DFT results

MgZnSi2O6 (C2/c), (001) surface, 7.4 Å film by DFT-HSE06 -> electron affinity χ 3.03 eV
Pt2PdTe6 (P-31m), (11-20) surface, 10.5 Å film by optB86b-vdW (remark: doubtful: the cell, or its vacuum, may be too small for this result) -> WF 5.03 eV
Sc6ZnTe2 (P-62m) by DFT-PBEsol -> average DOS within approximately ±0.2 eV of the Fermi level 1.180 states/eV per atom, G_VRH 48.79 GPa, aggregate Young's modulus Y (VRH) 120.9 GPa, stiffness matrix element C11 142.2 GPa, stiffness matrix element C12 55.78 GPa, stiffness matrix element C13 46.81 GPa
(100) orthorhombic Cu₂ZnAl₂ surface (#59), 8.1 Å film by optB86b-vdW (remark: doubtful: it includes the strain energy of another functional's geometry) -> E_surf 1.42 J m-2
(10-11) trigonal Ac₂S₂Te surface (#164), 11.1 Å film by DFT-r2SCAN -> calculated lowest direct band-gap energy E_dir 1.527 eV
(001) rock-salt SrPo surface, 13.5 Å film by r2SCAN+SOC -> E_surf 0.30 J m-2
orthorhombic ZrCoGa₂ (#63) by DFT-r2SCAN -> E_form -0.53 eV atom⁻¹
ZrNb₂C₂, slab cut parallel to the (100) plane, about 10 Å thick (on the ordered crystal's own axes), with Ge for the outermost C by DFT-HSE06 -> calculated VBM–CBM gap 0.00 eV
(11-20) trigonal Mg₂HgZnS₄ surface (#156), 4.0 Å film by DFT-HSE06 -> calculated lowest direct band-gap energy E_dir 3.657 eV
trigonal CsNaCd₂Sb₂ (#164) by DFT-PBEsol -> average DOS within approximately ±0.2 eV of the Fermi level 0.070 states/eV per atom, G_VRH 15.75 GPa, aggregate Young's modulus Y (VRH) 39.40 GPa, stiffness matrix element C11 68.16 GPa, stiffness matrix element C12 22.13 GPa, stiffness matrix element C13 12.98 GPa
ScTi3AsP (Amm2) by DFT-r2SCAN -> average DOS within approximately ±0.4 eV of the Fermi level 0.752 states/eV per atom, mixing energy relative to ScTi₃As₂ and ScTi₃P₂ in the I4mm structure 8.257 meV/atom
orthorhombic UMoC₂ (#62), tungsten substituting for molybdenum (W_{Mo}), 12.5% W by DFT-r2SCAN -> lattice parameter a 5.627 angstrom, lattice parameter b 3.219 angstrom, c-axis length 11.04 angstrom, average distance from the dopant site to its 5 nearest neighbors 2.154 angstrom, change in average atomic volume 0.015 %